Computed values

| Compound | Symmetry | Case | Theory | Remark | Result |
|---|---|---|---|---|---|
| Ta3NbN4 | Imm2 | +0.5% biaxial strain in the (010) plane | PBEsol | - | average volume per atom 10.7 A^3/atom |
| LuYCl₂Br₄ | C2 | - | HSE06+D3 | - | theoretical minimum direct band gap 5.431 eV |
| VTaCTe2 | P3m1 | - | rev-vdW-DF2 | doubtful: it includes the strain energy of another functional's geometry | ΔEf -0.43 eV/atom |
| tetragonal WBaO₄ | - | +4.5% shear strain between [001] and [110] | mBEEF | - | theoretical electronic band gap 5.14 eV |
| Fe₂O | P3̄m1 | - | PBEsol | - | net magnetization 2.17 μB/atom |
| CaB₄O₇ | Cmcm | +3.6% biaxial strain in the (001) plane, other dimensions held | mTASK | - | theoretical minimum direct band gap 9.022 eV |
| Ga₃Cu₄MgCa₂ | P4̄m2 | - | r2SCAN | - | DOS near EF (about ±0.2 eV) 0.432 states/eV per atom |
| PbFI | - | freestanding sheet, +2% uniaxial strain in its plane, at right angles to a shortest lattice vector, other dimensions held | N12-SX | - | VBM depth below vacuum 7.02 eV |